Simulation summary

monoclinic GeSi5 (space group P2/c) by HSE06 => d_min (non-H atoms only) 2.355 angstrom